According to LDA, CoRu₃Si₈ in Pm-3m, no. 221 has a D(E) averaged from about 0.4 eV below to about 0.4 eV above EF of 0.517 states/eV per atom.
According to PBE, NaSnS2 in Fd-3m (remark: doubtful: it includes the strain energy of another functional's geometry) has an E_form of -0.68 eV per atom.